DFT results

TiAgAl (Immm) was studied in PET-OMAD-S (machine-learned potential), where its enthalpy of formation equals -0.18 eV per atom.

Within PET-OMat-S+D3(BJ) (machine-learned potential), ScAgSe2 (#12) is found to have an enthalpy of formation of -1.07 eV per atom.

Cd7S2Te5 (R3m) was studied in PET-MAD-S 1.6 (machine-learned potential), where its enthalpy of formation equals -0.61 eV per atom.

Within SevenNet-0 (machine-learned potential), InAu2Bi (Pmmn) (remark: doubtful: it relaxed to a cell whose proportions differ from the given one's by over 8%) is found to have an enthalpy of formation of -0.14 eV per atom.